Simulation summary

- α-cristobalite SiO2(101) surface with 4.9 single silanol groups per nm², band of the antisymmetric deformation of CH3 bonded to C (2 modes per cell) at the reacting site after the step O-SiMe3* + ZnEt2 → O-ZnEt* + SiMe3Et (earlier: SiMe3(NMe2) binds at O-H and loses NMe2 as HNMe2), 1.6 nm² per periodic cell: rev-vdW-DF2 (remark: not checked against measurements; the product may have lower forms) infrared intensity (per cell, field normal to the surface) 2.4 km/mol
- interstitial H atom in the vicinity of the a-HfO2/a-In2O3 interface, 4.9 Å inside a-In2O3 from interface 1, coordinated by 1 O (q = +1) or 1 In (q = -1): HSE06 (remark: one site in one model; shallow levels aren't counted) stable charge across the gap of amorphous In2O3 1 e
- Ge in Fd-3m, ordered alloy formed by replacing 1 out of every 16 Ge atoms with In, F-43m Ge15In cell, zero net charge, (111)[11-2] shear deformation with all other strains free to relax: r2SCAN volume change (at 21% shear strain) -0.6 %, volume change (at 24.5% shear strain) -1.1 %, volume change (at 25.9% shear strain) -1.3 %, volume change (at 28% shear strain) -1.6 %, volume change (at 31.5% shear strain) -2.2 %, volume change (at 35% shear strain) -3.0 %
- gaseous BCpMe2, name: (cyclopentadienyl)dimethylborane: ωB97X-D3(BJ) Hirshfeld charge on the B atom 0.19 e, Hirshfeld charge on the cyclopentadienyl ligand -0.05 e, Hirshfeld charge on each methyl ligand -0.08 e
- clean Ag(111) single-crystal surface, ordered monolayer of the phosphonic acid C10H6F17O3P (R-PO(OH)2 → RPO3* + H2, R = 1H,1H,2H,2H-perfluorodecyl), 3.47 molecules/nm², 1 per cell: r²SCAN+rVV10 on rev-vdW-DF2 geometries (remark: this kind of calculation missed its lab check; such changes were mostly too negative) change in work function on coating 2.29 eV
- Ru2Al3 in I4/mmm, freestanding [110]-oriented nanowire, 0.44 nm in diameter,, Al3Ru2 per period, 5 atoms in total: r2SCAN (remark: magnetic here, unlike the bulk, perhaps spuriously; functionals differ widely on its moments; its moments gain little, and may vanish with more k-points) density of states at the Fermi level 0.848 states/(eV atom)
- CeO2 in Fm-3m, fluorite-type structure, in shear on (001) along [100], other stresses relaxed: r2SCAN (remark: past the first instability in r2SCAN) stiffness of the softest long-wavelength acoustic wave (at 28% shear strain) 10.9 GPa, stiffness of the softest long-wavelength acoustic wave (at 31.5% shear strain) 1.2 GPa, stiffness of the softest long-wavelength acoustic wave (at 35% shear strain) -8.6 GPa, stiffness of the softest long-wavelength acoustic wave (at 38.5% shear strain) -18.9 GPa
- amorphous In-Ga-Zn oxide (In:Ga:Zn = 2:1:2), In atom (bonded to 4 O; 3.59 Å from the defect) at interstitial H (charge -1; as H on metal; nearest metals In at 1.8 Å, Zn at 1.9 Å, Ga at 2.7 Å, Zn at 2.8 Å and In at 3.6 Å): r2SCAN (remark: such values missed their lab check, which had only other elements; a learned potential made the glass; usually not the lowest form at this charge; includes a lasting rearrangement of the glass) quadrupole coupling C_Q of ¹¹⁵In -298 MHz, field-gradient asymmetry η 0.51
- amorphous Ga-Zn oxide (Ga:Zn = 1:1), Ga atom (bonded to 4 O; 1.83 Å from the defect) at an O vacancy (charge +2; the missing O was bonded to 3 Ga; nearest metals Ga at 1.8 Å, Ga at 1.8 Å, Ga at 2.3 Å, Zn at 3.3 Å and Zn at 3.4 Å): r2SCAN (remark: not checked against measurements; a learned potential made the glass; includes a lasting rearrangement of the glass; without the cell's charged background, about 0.2 eV higher per unit of positive charge; with the core hole its sign may differ) initial-state Ga 1s binding-energy shift (relative to its element's mean in the defect-free film) 0.20 eV, initial-state Ga 1s binding-energy shift (relative to the same atom without the defect) 0.12 eV
- reaction PtCl2(CO)2* → PtCl2(CO)* + CO* on Si-terminated PtSi(011) (axes b < a < c) precovered with 2.5 H per nm², slab cell with a surface area of 1.58 nm²: harmonic transition-state theory on RPBE//rev-vdW-DF2 (remark: a lower path, on which other bonds change too, may exist; any barrier to entering the layer is left out; may be too fast, as any rise to the separated fragments isn't counted) log10 of the reaction probability per collision from the gas (300 °C, if the layer doesn't block it) -4.5
- C dangling bond (backed by three Si, a C adatom over a second-layer C) with B in place of the C near the interface of SiO2 on the polar faces of 4H-SiC, 0.4 Å into a-SiO2 from interface 1, SiO2/4H-SiC(0001) (Si face): HSE06 (remark: one site in one model) net spin moment (charge state +2) 0.00 μB, length of the B atom's shortest bond, to O (charge state +2) 1.427 Å, intrinsic atomic orbital (IAO) charge of the B atom (charge state +2) 0.00 e
- OH adsorbed on Mo(321) precovered with 6.3 Br per nm², 1.11 nm² cell: rev-vdW-DF2 shortest bond from adsorbate O to surface Mo 2.05 Å, O-H bond length within the adsorbate 0.97 Å
- initially bare 4H-SiC(11-20), after adsorbing 7.5 O per nm², removal of one surface atom as Si(g), 1.07 nm² cell: RPBE//r²SCAN+rVV10 (remark: not checked against measurements; a rebuilt layer, which a real surface needn't reach; an upper bound) removal energy (at the easiest site found, with any ligands taken from the surface) 8.40 eV
- W72B18N10 (amorphous), simulated melt quench, clamped nuclei: PBEsol + Kubo-Greenwood (remark: the same calculation in r2SCAN missed its lab check on glasses; a learned potential made the glass) residual resistivity 157 μΩ cm
- amorphous In-Ga-Zn oxide (In:Ga:Zn = 1:3:6), H atom (of a hydroxyl; nearest O at 0.984 and 1.87 Å; its O has Ga at 1.92 Å (which has 3 O), Zn at 2.09 Å (4 O), Zn at 2.11 Å (4 O)) at an O vacancy holding two H (charge +2; as one H on metal and a hydroxyl; the missing O was bonded to 1 Ga and 3 Zn; nearest metals Ga at 1.6 Å, Zn at 2.1 Å, Zn at 2.1 Å, Zn at 2.6 Å and In at 3.4 Å): HSE06 on r²SCAN geometries (remark: such values missed their lab check, which had only other elements; a learned potential made the glass) quadrupole coupling C_Q of ²H 0.243 MHz, field-gradient asymmetry η 0.05
- first transition state in the aqueous oxidation of the Si-Si bond of Si(OH)3-SiH2OH (a cluster model of silicon) by peracetic acid, 3 further explicit waters, etchant at 1 mol/L, multistep oxidation; at this point: Si-O forms: B3LYP-D4/C-PCM Si-Si distance (bond to the leaving group) 2.350 Å, magnitude of the imaginary frequency 35 cm-1
- wurtzite ZnO in P63mc, F on O's site next to N on O's site, charge +1, Cs symmetry, local vibrational mode: the only one: r2SCAN share of the mode's kinetic energy (on the defect's N) 0.87, share of the mode's kinetic energy (on a Zn 1.90 Å from the defect's N) 0.05, share of the mode's kinetic energy (on a Zn 1.92 Å from the defect's N) 0.03, angle of the motion from the c axis (for the defect's N) 38 degrees
- Ir(111), with a quarter layer of O in fcc hollows (2×2), surface O atom (bonded to 2 Ir, and to Ti of the adsorbate; 0.3 Å above the adsorbate-free surface's top heavy atom) beside reacted TiBr4 (split into Br3Ti (on Ir and O) and Br (on Ir)), coverage 0.98 per nm²: r²SCAN ΔSCF on r²SCAN+rVV10 geometries (remark: its lab check passed, but had no case like this; other products may be lower) core-level O 1s binding energy (from the Fermi level, calibrated to one measured line) 529.73 eV
- monoclinic HfO2 in P2_1/c, W on the Hf site next to C on the O site (W_Hf–C_O), S = 1/2 center of charge -1 and roughly C1 symmetry, on the O site coordinated by 4 Hf at 2.20 Å on average: DD-PBE0 on HSE06 geometries net spin on all the C atoms -0.05 electrons, net spin on all the Hf atoms 0.02 electrons, net spin on all the O atoms 0.21 electrons, net spin on all the W atoms 0.82 electrons
- pristine monoclinic ZrO2(-111), surface Zr atom (bonded to 6 O, and to O of the adsorbate; 1.3 Å below the adsorbate-free surface's top heavy atom) beside intact adsorbed EtCOOH, at a coverage of 0.75/nm²: PBEsol ΔSCF on r²SCAN+rVV10 geometries (remark: its lab check passed, but had no case like this; its calibration, in a metal, may not carry over; at best metastable, as a reacted form is lower; a bond of the surface opens; less sure for a transition metal in a compound) core-level Zr 3d5/2 binding energy (from the vacuum level of the adsorbate-free surface, calibrated to one measured line) 186.50 eV
- AlN in P63mc, ordered alloy with B on 1 of 2 Al sites, wurtzite structure, neutral AlBN2 cell of symmetry Cm, B fills whole (0001) planes, in shear on (10-10) along [-12-10], other stresses relaxed: r2SCAN (remark: the cell distorts with no load, and only one orientation of that was followed; B has broken a bond, so the cell is no longer wurtzite) true shear stress (at 15.8% shear strain) 7.57 GPa, true shear stress (at 17.5% shear strain) 7.28 GPa
- beta-Ga2O3, S on the O site next to C on the O site (S_O–C_O), charge 0, on the O site with 3 Ga at 1.84 to 1.94 Å, atom: S with 1 C at 1.78 Å and 3 Ga at 2.23 to 2.29 Å, part of the defect: HSE06 ΔSCF on r²SCAN geometries (remark: such values missed their lab check, which had only other elements) core-level S 2p binding-energy shift (relative to S on O's site at charge 0) 1.90 eV
- gas-phase dissociative ionization e⁻ + SbCl2(NHtBu) → SbCl(NHtBu) + Cl⁺ + 2 e⁻: r²SCAN-D4//ωB97X-D3(BJ) (remark: not checked against measurements) thermochemical threshold energy at 0 K 16.55 eV
- alpha-SnO in P4/nmm, interstitial Si: r²SCAN+rVV10 distance from the Si atom to its nearest neighbour, O (charge +2) 1.75 Å
- Lu-doped layered hexagonal GaN (33.3% of cation sites, layers held flat), on a wurtzite-phase (0001) template at +3% epitaxial strain, single quasirandom Ga32Lu16N48 supercell: r²SCAN+rVV10 effective coordination number of Ga 3.5, mean bond length of Ga 1.955 Å, effective coordination number of Lu 4.5, mean bond length of Lu 2.190 Å, effective coordination number of N 3.5, mean bond length of N 2.014 Å
- simulation model 2 of a non-crystalline SiO2 layer over non-crystalline InGaZnO4, Zn atom (bonded to 4 O at 1.89 to 2.08 Å and 1 F at 2.18 Å; bonded to the added F; 6.6 Å into the amorphous InGaZnO4 from the interface) at Sn on Ga's site with added F (charge 0; 5.0 Å into the amorphous InGaZnO4 from the interface) in a stack: r²SCAN ΔSCF on HSE06 geometries (remark: atoms' shifts narrowly missed their lab check; one small model of the interface) core-level Zn 2p binding-energy shift (relative to the same atom without the defect) -0.24 eV
- loss of one Br atom from adsorbed SiHBr2 to the W(110) surface, leaving SiHBr* and Br*: harmonic transition-state theory on rev-vdW-DF2 (remark: this method missed its lab check on barriers) log10 of the forward rate constant in s⁻¹ (200 °C) 12.3, log10 of the forward rate constant in s⁻¹ (300 °C) 12.3, log10 of the forward rate constant in s⁻¹ (400 °C) 12.3, log10 of the backward rate constant in s⁻¹ (300 °C, per site at unit coverages) 2.4
- initially bare Au(100), after adsorbing 11.9 Cl per nm², reaction HCl(g) → Cl(surface) + 1/2 H2(g), 1.34 nm² cell: rev-vdW-DF2//r²SCAN+rVV10 (remark: r2SCAN+rVV10 missed its lab check; a rebuilt layer, which a real surface needn't reach) mean reaction energy (from zero up to this coverage) 0.01 eV
- acid hydrolysis of the Si–N bond in the silicon nitride cluster model Si(NH2)2(OH)-NHSiH3 by H3O⁺ in aqueous solution, 4 additional explicit waters, etchant concentration 1 mol/L, associative mechanism, alternative to the lowest-energy path located: r²SCAN-D4/SMD//B3LYP-D4 (remark: this method missed its lab check; ωB97M-V's Si-N barriers are far below those from measured etch rates) Gibbs energy barrier at 25 °C (largest rise from the reactants or any minimum reached first) 56.0 kJ/mol
- amorphous indium-gallium oxide (1:2 In:Ga), Ga atom (bonded to 4 O; 1.79 Å from the defect) at an O vacancy (charge +2; the missing O was bonded to 1 In and 2 Ga; nearest metals Ga at 1.8 Å, In at 2.1 Å, Ga at 2.6 Å, Ga at 3.2 Å and In at 3.3 Å): r2SCAN (remark: such values missed their lab check; a learned potential made the glass; includes a lasting rearrangement of the glass) quadrupole coupling C_Q of ⁷¹Ga 20.0 MHz, field-gradient asymmetry η 0.27
- CH2OH adsorbed on the (10-11) facet of Ni2Al3 with Al as the terminating layer: rev-vdW-DF2 (remark: this method missed its lab check) formation energy (against CH4(g), H2O(g) and H2(g)) 0.17 eV
- amorphous Ga-Zn oxide (Ga:Zn = 2:1), O atom (bonded to 2 Ga and 1 Zn; 2.90 Å from the defect) at interstitial H (charge -1; as H on metal; nearest metals Zn at 1.7 Å, Zn at 1.7 Å, Ga at 2.5 Å, Ga at 3.1 Å and Ga at 3.3 Å): HSE06 on r²SCAN geometries (remark: such values missed their lab check; a learned potential made the glass; usually not the lowest form at this charge; includes a lasting rearrangement of the glass) quadrupole coupling C_Q of ¹⁷O 5.80 MHz